Simulation summary

* tetragonal CuGe4Te5 [I4/mmm, No. 139]: r2SCAN+rVV10 volume 24.7 Å^3/atom
* tetragonal Nb2W3 [I4/mmm, No. 139]: r²SCAN 450 nm reflectance 54 %, 550 nm reflectance 56 %, 633 nm reflectance 59 %, 650 nm reflectance 60 %
* SrPt2Si2 [P4/nmm]: r²SCAN bandwidth of hyperbolic dispersion 0.00 eV, mean interband ε″ (800–2500 nm) 39
* orthorhombic La2Pa2Se7 [Imm2, No. 44]: r2SCAN+rVV10 absolute local spin moment on Pa including SOC 0.72 μB, total spin moment M_spin with spin–orbit coupling (SOC) 1.79 μB per formula unit
* LaCu3Rh4O12 [Im-3]: r²SCAN dE_g/dP 0.8 meV/GPa, calculated band gap volume deformation potential -0.19 eV, calculated hydrostatic deformation potential of the lowest direct gap (dE/d ln V) -0.34 eV, bulk modulus 232 GPa
* orthorhombic Eu3Pd2Sn2 [Pbcm, No. 57]: r²SCAN number of electrons in occupied 5d states per Eu atom 1.5, europium 5d band centre (filled states only, Fermi level at zero) -2.45 eV, number of electrons in occupied 4f states per Eu atom 6.8, europium 4f band centre (filled states only, Fermi level at zero) -0.36 eV, number of electrons in occupied 4d states per Pd atom 9.3, palladium 4d band centre (filled states only, Fermi level at zero) -3.16 eV
* monoclinic CsRb3Au2P2 [Pm, No. 6]: r2SCAN+rVV10 shifted to the HSE06 gap 589 nm refractive index along an indicatrix axis inclined at 31° to a 2.49, n(589 nm) at 49° from c 3.38, n_b(589 nm) 3.47
* B33 HfNi [Cmcm]: r²SCAN bulk modulus K 162 GPa